Computed values

crystal, symmetry, case, method, remark, A(¹¹⁵In) principal value (smallest in magnitude) [MHz], ¹¹⁵In A-tensor principal component (middle in magnitude) [MHz], ¹¹⁵In HFC tensor principal value of greatest magnitude [MHz]
c-indium sesquioxide, -, "scandium on the indium site, charge +1, spin 1/2, on the In site with 6 O at a mean 2.19 Å, about C1 symmetry, nucleus: In with 6 O at 2.13 to 2.30 Å, 4.87 Å from the atom with the most spin", DFT-HSE06, the isotropic part lacks core polarization, -50.6, -53.8, -54.0
indium gallium zinc oxide, "P2/m, No. 10", "vacancy–aluminum defect pair (V_Ga–Al_Ga), Ga and Zn ordered in rows, charge -2, spin 1/2, about Cs symmetry, nucleus: In with 6 O at 2.16 to 2.24 Å, 3.08 Å from the atom with the most spin", DFT-HSE06, the isotropic part lacks core polarization, -14.3, -14.6, -16.4